First-principles data

| Formula | Space group | Case | Method | Remark | Result |
|---|---|---|---|---|---|
| Ti<sub>2</sub>N | P4<sub>2</sub>/mnm, tetragonal | Bi solute, Δμ<sub>i</sub> ≤ 0 and vacancy E<sub>f</sub> ≥ 0 as the only bounds on the rich limits, no limits from other compounds | RPBE on r2SCAN geometries | the same calculation in r2SCAN missed its lab check; this route is in doubt | equilibrium activation energy of diffusion by Ti vacancies, from its most stable site (Ti-rich) 3.78 eV; equilibrium activation energy of diffusion by Ti vacancies, from its most stable site (N-rich) 2.01 eV |
| TiSi<sub>2</sub> | Cmcm, orthorhombic | Pd solute, Δμ<sub>i</sub> ≤ 0 and vacancy E<sub>f</sub> ≥ 0 as the only bounds on the rich limits, no limits from other compounds | RPBE on r2SCAN geometries | the same calculation in r2SCAN missed its lab check | equilibrium activation energy of diffusion by Ti vacancies, from its most stable site (Ti-rich) 9.59 eV; equilibrium activation energy of diffusion by Si vacancies, from its most stable site (Ti-rich) 1.26 eV; equilibrium activation energy of diffusion by Ti vacancies, from its most stable site (Si-rich) 6.15 eV; equilibrium activation energy of diffusion by Si vacancies, from its most stable site (Si-rich) 1.95 eV |